DFT results

FeCo3Ni2 in Amm2 / r²SCAN / ΔH_f 0.00 eV per atom
HfNb3Si2Ge2 in Pm, #6 / GGA-PBEsol / ΔH_f -0.57 eV per atom
InSiO3 in P-31m, #162 / LAK / ΔH_f -2.24 eV per atom
CuGe2SSe2 in Imm2, #44 / GGA-PBEsol / ΔH_f -0.21 eV per atom
CaCdO2 in P4/nmm, #129 / r²SCAN / ΔH_f -2.25 eV per atom
ScAl2Ga2N5 in I-4m2, #119 / GGA-PBEsol / ΔH_f -1.15 eV per atom
Mn4Pt2CuAg in C222, #21 / SevenNet-l3i5 (machine-learned potential) / ΔH_f -0.05 eV per atom
TiMo3Se2Te6 in P3m1, #156 / rev-vdW-DF2 / ΔH_f -0.42 eV per atom
NaBe2Zn2P3 in R3m, #160, R3m chemical order, 50% hetero-pairs / GGA-PBEsol / ΔH_f -0.25 eV per atom
NbCo6Al5 in Cmmm, #65 / SevenNet-l3i5 (machine-learned potential) / ΔH_f -0.56 eV per atom
Na2Li2CaBi2 in R-3m, #166 / r²SCAN / ΔH_f -0.71 eV per atom
Hg2Zn2S3Te in R3m, #160 / r²SCAN / ΔH_f -0.47 eV per atom
K2Ca2SbBi in P4mm, #99 / GGA-PBEsol / ΔH_f -0.75 eV per atom
Ta3Mo5 in Imm2, #44 / r²SCAN / ΔH_f -0.16 eV per atom
CdTiSeO6 in P-31c, #163 / GGA-PBEsol / ΔH_f -1.62 eV per atom
PbAu2SiS4 in I222 / GGA-PBEsol (remark: doubtful: it relaxed to a cell whose proportions differ from the given one's by over 8%) / ΔH_f -0.37 eV per atom